r2SCAN+U run on Tl2MnF4 [I4/mmm] finished: electron density of states mass = 1.0 m_e, effective density of conduction states at 300 K = 2.5e+19 per cm³, distance to the next conduction band of its spin = 0.10 eV, hole mass = 21 m_e, hole density of states mass = 21 m_e, effective density of valence states at 300 K = 2.5e+21 per cm³
r2SCAN+U shifted to the HSE06 gap run on CoTiS3O12 [Cc] finished: refractive index at long wavelengths = 1.77, electronic permittivity = 3.12, refractive index at 589 nm = 1.83, birefringence at long wavelengths = 0.012, birefringence at 589 nm = 0.017, Abbe number = 14
r2SCAN+rVV10 run on NpTl5Se4 [C2/m] finished: volume = 30.8 Å³/atom
DFT (r2SCAN) run on Ag2Pd7Y3 [R-3m] finished: volume = 18.6 Å³/atom
DFT (r2SCAN) run on Rh4Si3Sb [Pm] finished: elastic constant (C11) = 356 GPa, elastic constant (C12) = 123 GPa, elastic constant (C13) = 122 GPa, elastic constant (C22) = 230 GPa, elastic constant (C23) = 149 GPa, elastic constant (C33) = 279 GPa
DFT (r2SCAN) run on Rb [I4/mmm] finished: elastic constant (C11) = 3.0 GPa, elastic constant (C12) = 2.5 GPa, elastic constant (C13) = 2.4 GPa, elastic constant (C33) = 3.2 GPa, elastic constant (C44) = 1.8 GPa, elastic constant (C66) = 1.9 GPa
DFT (r2SCAN) run on OsPuB2 [Pnma] finished: net magnetic moment = 1.05 μB/atom
DFT (r2SCAN) run on Sr2Sc2(B2O5)(BO3)2 [P-1] finished: shear modulus = 52.7 GPa, Young's modulus = 137 GPa, Poisson ratio = 0.30, density = 3.65 g/cm³, hydrostatic bulk modulus = 102 GPa, universal anisotropy index = 2.1
r2SCAN+U+rVV10 run on ordered VI1.5Br0.5 [C2/m] finished: nearest neighbours (V–Br) = 2.67 Å, nearest neighbours (V–I) = 2.83 Å
DFT (r2SCAN) run on HfGa2Al8 [Immm] finished: interband ε2 (3 eV) = 23, interband ε2 (5 eV) = 5.4
r2SCAN+rVV10 run on ThTlLiS3 [Cmcm] finished: mean Bader basin volume (Li) = 3.4 Å³, mean Bader basin volume (Tl) = 30.6 Å³, mean Bader basin volume (Th) = 20.9 Å³, mean Bader basin volume (S) = 31.9 Å³
DFT (r2SCAN) run on Co3VNb [P-1] finished: formation energy = -0.03 eV/atom
DFT (r2SCAN) run on Pd6Ba2GeB [R-3m] finished: formation energy = -0.58 eV/atom
r2SCAN+rVV10 run on La4NiBi2 [I4/mmm] finished: mean interband ε2 from 800 to 2500 nm = 22
DFT (r2SCAN) run on barium vanadium trisulfide [Pnma] finished: magnetisation = 0.098 T
hybrid DFT (HSE06) run on Y5BiSb4 [Immm] finished: calculated band gap = 0.00 eV